Calculated properties

Q: What does HSE give for a (11-20) slab of LaSSeTl [R3m] (8.6 Å film)?
A: The surface energy is 0.54 J/m2.

Task: estimate the r²SCAN result for Ge3Pd2 [Pnma].
Answer: volume 17.2 Å³/atom

Task: estimate the PET-MAD-S 1.6 (machine-learned potential) result for SZr3 [Cmcm].
Answer: formation energy -0.94 eV/atom

Q: What does HSE give for Cl4Cs2Mg [I4/mmm]?
A: The elastic constant C44 is 5.30 GPa, the Poisson's ratio (Hill average) is 0.291, the longitudinal speed of sound in a polycrystal is 3.085 km/s, the transverse speed of sound in a polycrystal is 1.676 km/s and the elastic Debye temperature is 175.3 K.

Q: What does r²SCAN give for Ge3Mg5O12Zn [P1]?
A: The mean distance from Mg to its 4 nearest neighbours is 1.954 Å.

Task: estimate the HSE result for a Pt dopant on a Rh site in Al4Ni3Rh [P4/mmm] (1 in 4).
Answer: density of states within about 0.4 eV of the Fermi level 0.294 states/eV per atom

Task: estimate the LDA result for a (1 0 1) slab of Br4Cu2Zn [I-42m] (5.0 Å film).
Answer: ionization energy 5.64 eV

Q: What does vdW-DF give for a K dopant on a Rb site in AuRbTe [P63/mmc] (1 in 8)?
A: The substitution energy is 0.10 eV.

Q: What does HSEsol give for a (1 0 0) slab of ordered MgS0.2Te0.8 [I-4m2] (9.0 Å film) (remark: doubtful: the cells may differ in a second way, such as a distortion that only some of them made, so their differences needn't come from the stated change)?
A: The ionization energy is 6.29 eV.

Q: What does GGA-PBEsol give for Co5Ga6Mn [Immm]?
A: The theoretical band gap is 0.00 eV.

Q: What does SCAN+rVV10 give for Al4TaTi [Cmcm]?
A: The density of states within about 0.4 eV of the Fermi level is 0.423 states/eV per atom.

Q: What does GGA-PBEsol give for a neutral Sc monovacancy (next to 6 Ga, 2 In and 6 Sc) in Ga5InSc6 [Immm] (24-atom cell, from the pure elements)?
A: The formation energy is 1.11 eV.

Q: What does GGA-PBEsol give for a Mo dopant on a Nb site in Nb2Pd [Fmmm] (1 in 18)?
A: The density of states within about 0.4 eV of the Fermi level is 0.709 states/eV per atom.

Q: What does HSE give for a (1 1 0) slab of As2CdGeRb [P-1] (12.5 Å film)?
A: The theoretical band gap is 1.52 eV.

Task: estimate the r²SCAN+D3(BJ)-ATM+SOC result for a (0 0 1) slab of potassium dichloroiodate [C2/c] (13.0 Å film).
Answer: electron affinity 3.98 eV

Q: What does PBEsol+DMFT give for cubic chromium nitride (remark: not the ground state)?
A: The largest lasting moment of a d shell in the paramagnet is 2.637 μB and the largest instantaneous moment of a d shell is 2.894 μB.

Task: estimate the r²SCAN result for the neutral Cu interstitial in CSi4 [Imm2] (30-atom cell).
Answer: largest shift of a host atom 0.979 Å

Task: estimate the GGA-PBEsol result for CdHg4Se3Te2 [C2].
Answer: theoretical gap between filled and empty levels 0.000 eV

Task: estimate the mBEEF result for AlAu4MgSc2 [R-3m].
Answer: density of states within about 0.4 eV of the Fermi level 0.428 states/eV per atom

Task: estimate the r²SCAN result for a neutral P monovacancy (site 1 of 2) in ordered InP0.75As0.25 [P-4m2] (32-atom cell).
Answer: mean outward shift of the defect site's first shell of neighbours -0.205 Å and largest shift of a host atom 0.261 Å

Q: What does LDA give for a neutral Rb monovacancy (site 1 of 2) in CsI6Rb2Y [R3] (30-atom cell, from the pure elements) (remark: doubtful: it includes the strain energy of another functional's geometry)?
A: The formation energy is 4.20 eV.

Q: What does N12 give for a neutral W-on-Al antisite defect (next to 6 Al and 6 V) in Al2C2V3W [P3m1] (32-atom cell)?
A: The density of states within about 0.4 eV of the Fermi level is 0.607 states/eV per atom.

Task: estimate the GGA-PBEsol result for a P dopant on an O site in AlBBaF2O3 [P-62c] (1 in 18).
Answer: net spin moment of the cell 1 μB and largest spin moment on one atom 0.265 μB

Task: estimate the TPSS result for Cl4CrLi2 [C2/c] (remark: not the ground state).
Answer: theoretical widest gap near the Fermi level 0.869 eV and theoretical gap between filled and empty levels 0.637 eV

Q: What does HSE03 give for a (11-20) slab of Hf2NZn (about 10 Å thick (on the ordered crystal's own axes), with Cd for the outermost Zn)?
A: The theoretical band gap is 0.00 eV.

Q: What does r²SCAN+SOC give for CaPtAuAl2 [P4/nmm]?
A: The density of states within about 0.4 eV of the Fermi level is 0.471 states/eV per atom.

Q: What does HSEsol give for a (1 1 0) slab of Mn2Ni4Zn3 [C2/m] (9.9 Å film)?
A: The net magnetic moment is 1.13 μB/atom.

Task: estimate the r²SCAN result for a (10-10) slab of CoGeW [P-62m] (15.6 Å film).
Answer: net magnetic moment 0.53 μB/atom

Q: What does HISS give for a (11-20) slab of CN3Zr4 [P-3m1] (6.4 Å film)?
A: The theoretical band gap is 0.00 eV.

Q: What does r²SCAN give for the neutral Li interstitial in Al7AsGaP7 [Cm] (32-atom cell)?
A: The largest shift of a host atom is 0.068 Å.

Task: estimate the DD-r²SCANH result for Rb2S3SeSrZn2 [Cm].
Answer: theoretical band gap 3.96 eV

Q: What does rVV10 give for Au substituting for Nb in Nb2C [P-3m1] (1 in 18)?
A: The density of states within about 0.4 eV of the Fermi level is 0.445 states/eV per atom.